Computed values

crystal, symmetry, case, method, hydrogen–germanium bond distance in the defect center [angstrom], fluorine–germanium bond distance in the defect center [angstrom]
α-quartz GeO2, P3121, "pair made of interstitial H and F substituting for O (H(i)–F(O)), charge 0, C1 symmetry", PBEsol at r2SCAN's lattice, 1.501, 1.744